Task: estimate the r2SCAN+rVV10 shifted to the HSE06 gap result for AcCaLiSe3 (P21/m, No. 11).
Answer: theoretical E_onset − E_g 0.77 eV, lowest photon energy with direct absorption coefficient α_dir ≥ 10 μm⁻¹ 3.68 eV, linear absorption coefficient (direct transitions, 589 nm) 0.00 per μm and ideal solar cell efficiency η (thickness L = 0.5 μm, direct absorption) 5.0 %

Q: What does r2SCAN+rVV10 shifted to the HSE06 gap give for PaK2Te3 (C2/m, No. 12)?
A: The theoretical E_onset − E_g is 0.43 eV, the lowest photon energy with direct absorption coefficient α_dir ≥ 10 μm⁻¹ is 3.90 eV, the linear absorption coefficient (direct transitions, 589 nm) is 0.00 per μm and the ideal solar cell efficiency η (thickness L = 0.5 μm, direct absorption) is 4.3 %.

Q: What does r2SCAN+rVV10 shifted to the HSE06 gap give for MgZnTe2 (P-4m2)?
A: The theoretical E_onset − E_g is 0.04 eV, the lowest photon energy with direct absorption coefficient α_dir ≥ 10 μm⁻¹ is 3.47 eV, the linear absorption coefficient (direct transitions, 589 nm) is 0.00 per μm and the ideal solar cell efficiency η (thickness L = 0.5 μm, direct absorption) is 10.4 %.

Task: estimate the r2SCAN+U+rVV10 shifted to the HSE06 gap result for Rb2MoBr2F4 (I4/mmm).
Answer: theoretical E_onset − E_g 1.45 eV, lowest photon energy with direct absorption coefficient α_dir ≥ 10 μm⁻¹ 5.20 eV, linear absorption coefficient (direct transitions, 589 nm) 0.00 per μm and ideal solar cell efficiency η (thickness L = 0.5 μm, direct absorption) 0.9 %

Task: estimate the r2SCAN+rVV10 shifted to the HSE06 gap result for Sr8Bi4OF2 (I4/mmm).
Answer: theoretical E_onset − E_g 0.14 eV, lowest photon energy with direct absorption coefficient α_dir ≥ 10 μm⁻¹ 2.27 eV, linear absorption coefficient (direct transitions, 589 nm) 8.0 per μm and ideal solar cell efficiency η (thickness L = 0.5 μm, direct absorption) 28.0 %

Q: What does r2SCAN shifted to the HSE06 gap give for Ag3Rh2NpS6 (C2/m)?
A: The theoretical E_onset − E_g is 0.23 eV, the lowest photon energy with direct absorption coefficient α_dir ≥ 10 μm⁻¹ is 1.31 eV, the linear absorption coefficient (direct transitions, 589 nm) is 23 per μm and the ideal solar cell efficiency η (thickness L = 0.5 μm, direct absorption) is 24.0 %.

Q: What does r2SCAN+rVV10 shifted to the HSE06 gap give for Ba3Sb2 (R-3c)?
A: The theoretical E_onset − E_g is 0.16 eV, the lowest photon energy with direct absorption coefficient α_dir ≥ 10 μm⁻¹ is 2.02 eV, the linear absorption coefficient (direct transitions, 589 nm) is 19 per μm and the ideal solar cell efficiency η (thickness L = 0.5 μm, direct absorption) is 25.5 %.

Q: What does r2SCAN shifted to the HSE06 gap give for Pu3AlS6 (Cmc21, No. 36)?
A: The theoretical E_onset − E_g is 0.06 eV, the lowest photon energy with direct absorption coefficient α_dir ≥ 10 μm⁻¹ is 2.65 eV, the linear absorption coefficient (direct transitions, 589 nm) is 0.00 per μm and the ideal solar cell efficiency η (thickness L = 0.5 μm, direct absorption) is 12.1 %.

Q: What does r2SCAN shifted to the HSE06 gap give for Y2Bi2O7 (P21)?
A: The theoretical E_onset − E_g is 0.05 eV, the lowest photon energy with direct absorption coefficient α_dir ≥ 10 μm⁻¹ is 2.81 eV, the linear absorption coefficient (direct transitions, 589 nm) is 0.00 per μm and the ideal solar cell efficiency η (thickness L = 0.5 μm, direct absorption) is 12.9 %.

Task: estimate the r2SCAN+rVV10 shifted to the HSE06 gap result for CuLaBaTe3 (Pnma, No. 62).
Answer: theoretical E_onset − E_g 0.54 eV, lowest photon energy with direct absorption coefficient α_dir ≥ 10 μm⁻¹ 2.90 eV, linear absorption coefficient (direct transitions, 589 nm) 2.6 per μm and ideal solar cell efficiency η (thickness L = 0.5 μm, direct absorption) 16.4 %

Q: What does r2SCAN+rVV10 shifted to the HSE06 gap give for Ba2CaIn2As4 (C2/m)?
A: The theoretical E_onset − E_g is 0.29 eV, the lowest photon energy with direct absorption coefficient α_dir ≥ 10 μm⁻¹ is 1.91 eV, the linear absorption coefficient (direct transitions, 589 nm) is 14 per μm and the ideal solar cell efficiency η (thickness L = 0.5 μm, direct absorption) is 19.5 %.

Task: estimate the r2SCAN shifted to the HSE06 gap result for PuAgBaO5 (C2/c, No. 15).
Answer: theoretical E_onset − E_g 0.05 eV, lowest photon energy with direct absorption coefficient α_dir ≥ 10 μm⁻¹ 2.39 eV, linear absorption coefficient (direct transitions, 589 nm) 0.00 per μm and ideal solar cell efficiency η (thickness L = 0.5 μm, direct absorption) 16.5 %